First-principles data

Task: estimate the TASK result for interstitial H near the interface of amorphous HfO2 on amorphous SiO2 (4.0 Å into the amorphous HfO2 from interface 1, bonded to 1 O at charge +2, bonded to 3 Hf at charge -1) (remark: one site in one model; shallow levels aren't counted; its depth differs with its charge).
Answer: stable charge state at the VBM of amorphous HfO2 1 e and stable charge state at the CBM of amorphous HfO2 -1 e

Task: estimate the TASK result for vacant O site near the boundary between non-crystalline HfO2 and non-crystalline Al2O3 (site with 1 Al and 2 Hf neighbors in amorphous HfO2, 0.9 Å away from interface 1) (remark: one site in one model; shallow levels aren't counted; the defect moves or rebonds away from this site; a lower structure may be missing).
Answer: stable charge state at the VBM of amorphous HfO2 2 e and stable charge state at the CBM of amorphous HfO2 0.00 e